Calculated properties

Within MACE-MPA-0 (machine-learned potential), Al4SnGeTe2 (I-4) is found to have a cell volume per atom of 28.9 Å^3/atom.
The (100) surface of CaRuBN (P4/nmm) (7.1 Å film) was studied in DFT-PBEsol, where its N(E) within ~0.2 eV of E_F equals 0.651 states/eV per atom.